| formula | symmetry | theory | result |
|---|---|---|---|
| LiAuBr2 | R-3m | DFT-HSE06 | calculated minimum direct band gap 3.88 eV; calculated band gap including spin-orbit coupling 3.39 eV; calculated min. direct gap (incl. SOC) 3.62 eV |
| Na3Y(CO3)3 | #40 | r²SCAN shifted to the HSE06 gap | energy at which direct absorption first reaches 1 per micrometre 7.19 eV; calculated absorption threshold measured from the band-gap energy 0.27 eV; energy at which direct absorption first reaches 10 per micrometre 7.75 eV; direct optical absorption coefficient α at λ = 589 nm 0.00 per μm; limiting efficiency of a 0.5-micrometre-thick solar cell based on the direct absorption spectrum 0.0 % |